Computed values

lithium hexahydridoplatinate(IV) [Fm-3m]; HISS; calculated maximum gap around the Fermi energy: 4.433 eV; calculated electronic gap between occupied and empty levels: 4.433 eV